First-principles data

PBEsol on HSE06 geometries predicts that Fe on Si's site in alpha-quartz SiO2 (P3221) (charge -2, spin 2, about C2 symmetry, nucleus: Fe with 4 O at 1.95 Å, part of the defect and with the most spin) has a spin density integrated over the atom's Voronoi cell of 3.608 electrons.
DD-PBE0 on HSE06 geometries predicts that a vacancy–hydrogen defect pair (V_Si–H_i) in zinc-blende Si0.5Ge0.5 (an ordered alloy, charge 0, spin 1/2, about Cs symmetry, nucleus: Ge with 4 Si at 2.40 to 2.41 Å, 3.96 Å from the atom with the most spin, mean of 2 alike) has a spin density integrated over the atom's Voronoi cell of 0.036 electrons.
DD-PBE0 on HSE06 geometries predicts that Si on N's site next to a vacancy of N in beta-Si3N4 (P63/m) (charge +1, spin 1/2, on the N site with 3 Si at a mean 1.73 Å and the N site with 3 Si at a mean 1.74 Å, about C1 symmetry, nucleus: Si with 4 N at 1.72 to 1.74 Å, 5.93 Å from the atom with the most spin) has a spin density integrated over the atom's Voronoi cell of 0.009 electrons.
PBEsol on HSE06 geometries gives a nitrogen atom occupying an oxygen lattice site (NO) in tetragonal rutile SnO2 (charge +1, spin 1, about Cs symmetry, nucleus: Sn with 6 O at 2.05 to 2.10 Å, 4.83 Å from the atom with the most spin) (remark: this charge is never the stable one) a spin density integrated over the atom's Voronoi cell of 0.000 electrons.